PBE+D3(BJ) gives a 2D sheet of HfNbSe4 (space group P2/m) (1L) a DOS within ~0.2 eV of EF of 0.434 states/eV per atom.

DFT-PBE gives Ag2HfPbSe4 (space group C2) a unit cell dimension a of 8.793 Å, a b lattice parameter of 12.76 Å, a c of 6.218 Å, a crystallographic density Dx of 6.176 g/cc, an average nearest-neighbour interatomic distance of 2.631 Å and an average bond length from Hf to its 4 closest atoms of 2.537 Å.

PBE0@PBE gives a calcium cyanamide(11-20) slab (space group R-3m) (slab thickness = 7.4 Å) a calculated bandgap of 4.72 eV.

PBE+D4 gives a neutral missing Sb atom in zinc-blende aluminum antimonide (32-atom simulation cell) (remark: doubtful) a net μ_spin per cell of 0.498 μ_B and a largest local magnetic moment (spin contribution) of 0.085 μ_B.